DFT results

Formula & Symmetry & Case & Theory & Remark & Result \\
\hline
amorphous In-Ga-Zn oxide (In:Ga:Zn = 2:1:3) & - & Ga atom (bonded to 5 O; to 4 O without the defect; 3.83 Å from the defect) at interstitial H (charge -1; as H on metal; nearest metals Zn at 1.6 Å, Zn at 1.7 Å, Zn at 2.8 Å, Zn at 2.8 Å and Ga at 3.0 Å) & HSE06 on r2SCAN geometries & such values missed their lab check; a learned potential made the glass; usually not the lowest form at this charge & quadrupole coupling C_Q of ⁷¹Ga 15.0 MHz \\
the gas-phase protolysis TiCl3F + HF → TiCl2F2 + HCl & - & - & transition-state theory with Eckart tunneling on r2SCAN-D4//ωB97X-D3(BJ) & the same calculation in ωB97M-V missed its lab check on rates & log10 of the rate constant in cm³ molecule⁻¹ s⁻¹ (100 °C, high-pressure limit) -15.1; log10 of the rate constant in cm³ molecule⁻¹ s⁻¹ (200 °C, high-pressure limit) -14.7; log10 of the rate constant in cm³ molecule⁻¹ s⁻¹ (300 °C, high-pressure limit) -14.4; log10 of the rate constant in cm³ molecule⁻¹ s⁻¹ (400 °C, high-pressure limit) -14.1 \\
otherwise H-covered Si(001)-2×1, with its top layer of Ge & - & band of the rock of SiH2 bonded to two Ge (one mode per cell) at the reacting site before the step SiH2* → Si* + H2(g) (bridging the two atoms of one dimer (Ge and Ge)), 2.4 nm² cell & DFT-PBEsol & - & harmonic wavenumber 370 cm-1 \\
the reaction AlH2(Cp)* → AlH2* + (Cp)* on Al-terminated NiAl(100) & - & - & optB88-vdW//rev-vdW-DF2 & this method puts whole depositions too far uphill; an adsorbate's ring lies on the surface, and has nearly left its metal & reaction energy (each species adsorbed separately) -0.42 eV \\
rutile GeO$_2$ & P4$_2$/mnm & (Si$_{\mathrm{Ge}}$ + V$_{\mathrm{O}}$) complex, charge +1, spin 1/2, about C2v symmetry, nucleus: O with 3 Ge at 1.88 to 1.90 Å, 1.9 Å from the atom with the most spin, mean of 4 alike & r2SCAN on HSE06 geometries & this charge is never the stable one; in a test radical the isotropic part was over 25% off the all-electron value & isotropic ¹⁷O hyperfine coupling a -48.4 MHz; axial ¹⁷O hyperfine coupling b (A∥ = a + 2b) -5.47 MHz \\
bromellite (BeO) & - & (F$_{\mathrm{O}}$ + F$_{\mathrm{O}}$) complex, energetically preferred configuration in each charge state & DD-r2SCAN & not checked against measurements & lowest principal value of the elastic dipole (positive if it expands the crystal) (charge -2, Fermi level at the valence band top) 16.5 eV; middle principal value of the elastic dipole (positive if it expands the crystal) (charge -2, Fermi level at the valence band top) 18.5 eV; highest principal value of the elastic dipole (positive if it expands the crystal) (charge -2, Fermi level at the valence band top) 44.4 eV \\
tetragonal (P42/nmc) Hf0.5Zr0.5O2 with N on 3.12% of the anion sites and compensating vacancies on 1.56% of the O sites & - & clamped to the polar phase's (111) plane at 0% biaxial strain, in its own lowest orientation, one quasi-random Hf16Zr16O61N2 cell & DFT-PBEsol & not checked against measurements & calculated band gap (counting any defect levels) 3.7 eV \\
an extra Ni atom in amorphous SiO2 with one OH group to six Si & - & charge 0, mean over cells & PBEsol on r2SCAN geometries & not checked against measurements; the glass is a bond-switching model; a lower path may be missing & barrier to migrate 10 Å from its lowest site 1.85 eV \\
the transition state of the gas-phase abstraction Cu(P(CH3)3)(acac) + O → Cu(P(CH2)(CH3)2)(acac) + OH & - & triplet path; acac: acetylacetonate & ωB97X-D3(BJ) & - & C-H distance (breaking bond) 1.35 Å; C-H Mayer bond order (breaking bond) 0.49; O-H distance (forming bond) 1.17 Å; O-H Mayer bond order (forming bond) 0.51 \\
InP (F-43m) at 6.25% Sb occupancy of the P site (1.2×10²¹ Sb atoms per cm³) & - & neutral dopant repeated periodically, cell clamped at the dopant-free r2SCAN+rVV10 lattice, SO coupling ignored & TASK on r2SCAN geometries & not checked against measurements & band velocity relative to the undoped band's (corrected for the array's band folding, conduction band, at the level that one electron per dopant would reach) 1.02; spectral weight kept by the unfolded band (conduction band, at the level that one electron per dopant would reach) 91 %; share of the band on Sb (conduction band, at the level that one electron per dopant would reach) 1.6 %; share of the band on the replaced atom before doping (conduction band, at the level that one electron per dopant would reach) 2.9 % \\
Si vacancy near the interface of pseudomorphic Si on Si$_{0.75}$Ge$_{0.25}$(001) & - & in the Si$_{0.75}$Ge$_{0.25}$, 7.6 Å away from interface 1, site bonded to 1 germanium and 3 silicon atoms & DFT-HSE06 & one site in one model; a broken-symmetry spin state; this method missed its lab check & effective correlation energy U (charge +1) 0.14 eV; effective correlation energy U (charge 0) 0.54 eV; effective correlation energy U (charge -1) 0.24 eV \\
the gas-phase protolysis SiH3N(CH3)2 + CH3C(O)OH → SiH3OC(CH3)(O) + HN(CH3)2 & - & - & ωB97M-V//ωB97X-D3(BJ) & - & reaction enthalpy at 298 K -34.4 kJ/mol; Gibbs energy of reaction at 100 °C and 1 bar -32.1 kJ/mol; Gibbs energy of reaction at 200 °C and 1 bar -31.6 kJ/mol; Gibbs energy of reaction at 300 °C and 1 bar -31.0 kJ/mol; Gibbs energy of reaction at 400 °C and 1 bar -30.5 kJ/mol \\
cubic Y2O3 & Ia-3 & Hf on Y's site next to a vacancy of O, in its lowest form at each charge & DD-r2SCAN & not checked against measurements & relaxation volume (charge 0) -4.8 Å³ \\
a-InGaZnO (In:Ga:Zn = 3:1:1) & - & O atom (bonded to 4 In; 3.39 Å from the defect) at an O vacancy (charge 0; the missing O was bonded to 3 In; nearest metals In at 1.7 Å, In at 1.9 Å, In at 2.0 Å, In at 3.6 Å and Zn at 3.7 Å) & DFT-r2SCAN & such values missed their lab check; a learned potential made the glass & quadrupole coupling C_Q of ¹⁷O -1.43 MHz; field-gradient asymmetry η 0.73 \\
Rh(C2H4)2Cp adsorbed on Rh(211) precovered with 7.9 NH per nm² & - & 1.78 nm² cell & RPBE//rev-vdW-DF2 & the same calculation in rev-vdW-DF2 missed its lab check on clean surfaces & formation energy (against Rh(C2H4)2Cp(g)) 0.30 eV \\
ZrCl$_4$/RuO$_2$(110), clean surface & - & non-dissociative adsorption, θ = 0.85 nm⁻² & r2SCAN+rVV10 & partly dissociated, with a bond stretched by over 18%; the slab's magnetism is unchecked; the slab's magnetism is probably much exaggerated & shortest bond from adsorbate Cl to surface Ru 2.38 Å; shortest bond from adsorbate Zr to surface O 2.09 Å; largest change in Zr-Cl bond length on adsorption 0.439 Å \\
V_O+H complex in a-InSnO with In:Sn = 5:1 & - & q = +1, μ₃-H with r(In–H) = 2.06, 2.13, 2.15 Å and shortest r(O···H) = 2.56 Å & DFT-r2SCAN & a learned potential made the glass; this method's wavenumbers just missed their lab check & highest harmonic wavenumber of H 1108 cm-1; Bader charge of H -0.51 e \\
Si$_{0.5}$Ge$_{0.5}$(100)-2×1:H (one per dimer atom) after H→Cl exchange at 3.3 per nm² & - & recoil ejection of SiCl from the surface, individual trajectory after a 8.046 eV surface-normal kick toward the vacuum on SiCl as a whole, linked to the slab by 3 Si–Ge bonds, its Si located 1.93 Å below the uppermost atom, 1.22 nm² cell at 0 K & r2SCAN molecular dynamics & - & force pulling the SiCl back (at 10.31 fs) 3.14 eV/Å; force pulling the SiCl back (at 23.69 fs) 4.17 eV/Å; force pulling the SiCl back (at 36.5 fs) 2.49 eV/Å; force pulling the SiCl back (at 54.1 fs) 1.62 eV/Å; force pulling the SiCl back (at 73.9 fs) 1.10 eV/Å; force pulling the SiCl back (at 98.1 fs) 0.84 eV/Å \\
zinc-blende AsGa & - & (O$_{\mathrm{As}}$ + Si$_{\mathrm{Ga}}$) complex, charge -1, spin 1/2, about Cs symmetry, nucleus: As with 4 Ga at 2.44 to 2.68 Å, 2.68 Å from the atom with the most spin, mean of 2 alike & DD-PBE0 on HSE06 geometries & this charge is never the stable one & quadrupole coupling eQVzz/h of ⁷⁵As -25.6 MHz; net spin on the atom (in its Voronoi cell) 0.052 electrons \\
underdense amorphous InGaZnO$_4$ of density 5.24 g/cm³ & - & O atom (bonded to 1 In and 2 Ga; 2.81 Å from the defect) at an O vacancy with one H 2.8 Å away (charge -1; as H on metal; the missing O was bonded to 2 Ga and 2 Zn; the metals nearest to the vacant site are Ga at 1.5 Å, Ga at 1.6 Å, Zn at 2.5 Å, Zn at 2.8 Å and Ga at 3.6 Å) & DFT-r2SCAN & such values missed their lab check; a learned potential made the glass; metals trap two of the electrons, and in HSE06 such forms are almost never as stable as charge +1 & quadrupole coupling C_Q of ¹⁷O 4.41 MHz; field-gradient asymmetry η 0.49 \\
V_O with NH added near the interface between amorphous Al$_2$O$_3$ and monolayer MoS$_2$ & - & z = 1.5 Å into amorphous Al$_2$O$_3$, with z = 0 at interface 1 & HSE06+D3(BJ) & one site in one model; includes a wider rearrangement of the stack; a lower structure may be missing; not checked against measurements & binding energy (positive if bound) relative to a free NH radical (Fermi level at the VBM of monolayer MoS2) 1.65 eV; binding energy (positive if bound) relative to a free NH radical (Fermi level at mid-gap of monolayer MoS2) 3.62 eV; binding energy (positive if bound) relative to a free NH radical (Fermi level at the CBM of monolayer MoS2) 5.74 eV \\
solid Cr(CH2tBu)4 (CH2tBu has SMILES CC(C)(C)[CH2-]) & - & molecular crystal, space group Pbca, 8 formula units per primitive cell, an ordered model of a disordered crystal & rev-vdW-DF2 & - & mean Cr-C bond length 1.999 Å; shortest intermolecular H-H contact 2.19 Å; shortest intermolecular C-H contact 2.94 Å; shortest intermolecular C-C contact 3.73 Å \\
O-decorated V_N near the interface between HfO$_2$ and GaN(0001) & - & depth 1.5 Å in the GaN, Ga-polar (0001) face against HfO$_2$, interface 1 & TASK & one site in one model; a metastable level in HSE06; the same calculation in HSE06 missed its lab check & transition level above valence band of GaN (+1/0) 3.11 eV \\
wurtzite AlN & - & (S$_{\mathrm{N}}$ + Zr$_{\mathrm{Al}}$) complex, charge 0, spin 1, about C3v symmetry, nucleus: Zr with 4 N at 2.12 to 2.46 Å and 1 S at 2.43 Å, part of the defect and with the most spin & PBEsol on HSE06 geometries & not checked against measurements & quadrupole coupling eQVzz/h of ⁹¹Zr -8.35 MHz \\